Simulation summary

low quartz (SiO2), H–F defect pair (H_i–F_O), charge -1, spin 1/2, about C1 symmetry / r²SCAN on HSE06 geometries (remark: this charge is never the stable one) / net spin on all the F atoms 0.04 electrons / net spin on all the H atoms 0.23 electrons / net spin on all the O atoms 0.21 electrons / net spin on all the Si atoms 0.52 electrons